First-principles data

transition-state theory on rev-vdW-DF2//r2SCAN+rVV10 run on a-Si3N4 with 4.3 NH2/nm² and 4.3 NH/nm², reaction N-H* + Hf(NMe2)4 → N-Hf(NMe2)3* + HNMe2 (Hf(NMe2)4 = tetrakis(dimethylamido)hafnium), 1.16 nm² supercell, gas pressure 10 Pa (remark: this method missed its lab check on sticking probabilities; crowded by its periodic images; its edge-sharing tetrahedra may be unusually reactive; one patch of a glass that a learned potential made; the adsorbed molecule has a nearly broken bond; the slab has a lower form) finished: Arrhenius activation energy for reaction from the adsorbed state (250 °C) = 0.24 eV, log10[k(250 °C)/s⁻¹] for the adsorbed precursor state reacting = 10.7
transition-state theory on optB88-vdW//r2SCAN+rVV10 run on amorphous SiO2 with a methylated surface, used as a model of SiOCH, having 2.8 Si-CH3 and 1.4 OH per square nanometer, reaction O-H* + Ru(tmm)(CO)3 → O-Ru(CO)3(tmm·H)* (Ru(tmm)(CO)3 = tricarbonyl(trimethylenemethane)ruthenium) at a full inhibitor layer of 1,3-dimethylimidazol-2-ylidene (bound by IMe + H* → C5H9N2*; 0.7 per nm²), 1.45 nm² supercell, gas pressure 10 Pa (remark: not checked against measurements; from a constrained structure, not a true saddle; one patch of a glass that a learned potential made; the slab may have a lower form; the true top may be higher; with estimated vibrations) finished: Arrhenius activation energy for reaction from the adsorbed state (250 °C) = 0.91 eV, log10[k(250 °C)/s⁻¹] for the adsorbed precursor state reacting = 4.4, lg(k_rev/s⁻¹), T = 250 °C = 5.1, log10(r_fwd / s⁻¹) per site at 250 °C, reverse reaction neglected = -3.5
transition-state theory on optB88-vdW//r2SCAN+rVV10 run on bare W(110) surface, reaction [C4H3N]H* + Hf(NMe2)4 → [C4H3N]Hf(NMe2)3* + HNMe2 (Hf(NMe2)4 = tetrakis(dimethylamido)hafnium) at a full inhibitor layer of pyrrole (bound by pyrrole → C4H4N* + ½ H2; 4.7 per nm²), 1.48 nm² supercell, gas pressure 10 Pa (remark: not checked against measurements; an unconfirmed saddle; with estimated vibrations) finished: Arrhenius activation energy for reaction from the adsorbed state (250 °C) = 1.39 eV, log10[k(250 °C)/s⁻¹] for the adsorbed precursor state reacting = -4.8, lg(k_rev/s⁻¹), T = 250 °C = 6.8, log10 of the reactive sticking probability at 250 °C = -12.7
transition-state theory on optB88-vdW//r2SCAN+rVV10 run on amorphous Al2O3 surface bearing 7.2 OH groups per nm², reaction [C4H10O3P]* + Mo(cht)(CO)3 → [C4H10O3P]Mo(cht)(CO)2* + CO (Mo(cht)(CO)3 = tricarbonyl(cycloheptatriene)molybdenum) at a full inhibitor layer of butylphosphonic acid (bound by BuPO3H2 + OH* → PC4H10O3* + H2O; 5.4 per nm²), less one molecule per cell,, 1.11 nm² supercell, gas pressure 10 Pa (remark: not checked against measurements; an unconfirmed saddle; one patch of a glass that a learned potential made; the reference layer relaxed to a lower form; the slab has a lower form; with estimated vibrations) finished: Arrhenius activation energy for reaction from the adsorbed state (250 °C) = 2.21 eV, log10[k(250 °C)/s⁻¹] for the adsorbed precursor state reacting = -9.5, lg(k_rev/s⁻¹), T = 250 °C = 11.5, log10 of the reactive sticking probability at 250 °C = -19.3
transition-state theory on optB88-vdW//r2SCAN+rVV10 run on bare Ru(0001) surface, reaction Hf(NEtMe)4 → C12H31HfN4* + H* (by C-H scission; Hf(NEtMe)4 = tetrakis(ethylmethylamido)hafnium) at a full inhibitor layer of (dimethylamino)trimethylsilane (bound by SiMe3(NMe2) → SiC5H14N* + ½ H2; 1.9 per nm²), 1.57 nm² supercell, gas pressure 10 Pa (remark: not checked against measurements; an unconfirmed saddle; the inhibitors move aside, over an unknown barrier; with estimated vibrations) finished: Arrhenius activation energy for reaction from the adsorbed state (250 °C) = 0.54 eV, log10[k(250 °C)/s⁻¹] for the adsorbed precursor state reacting = 4.5, lg(k_rev/s⁻¹), T = 250 °C = 6.3, log10 of the reactive sticking probability at 250 °C = -8.5